DFT results

PBEsol run on Be2BPN4 (I-4), (110) surface (remark: may be polar) finished: specific surface energy = 2.88 J m-2